Calculated properties

the reaction Rh(cyclo[CCHCHCHCH])* → Rh* + cyclo[CCHCHCHCH]* on Rh(211) by rev-vdW-DF2 → d_TS(Rh-C), breaking bond 2.54 angstrom, rigid-slab imaginary frequency at the first-order saddle point, given as a positive number 130 cm^-1, q_ads(TS), net Bader charge -0.21 e, ZPE difference between transition state and initial state 0.00 eV